DFT results

Zr5O2N5 (C2/m) by r2SCAN → bulk modulus 239 GPa
NiRuZnAl (F-43m) by r2SCAN → interband ε2 (0.5 eV) 19, interband ε2 (0.75 eV) 20, interband ε2 (1 eV) 23, interband ε2 (1.25 eV) 24, interband ε2 (1.5 eV) 20, interband ε2 (2 eV) 17
RbLi2YBr6 (R3) by r2SCAN+rVV10 → electrons per atom (filled shells, Rb 4p) 6.0, band centre from the valence band top (filled shells, Rb 4p) -8.87 eV, electrons per atom (filled shells, Y 4d) 1.6, electrons per atom (filled shells, Br 4p) 5.6, band centre from the valence band top (filled shells, Br 4p) -1.19 eV
C16H16Cl2GaNO3 (P-1) by r2SCAN+rVV10 → quadrupole coupling size (Ga) 58.8 MHz, highest NQR line (Ga) 29.4 MHz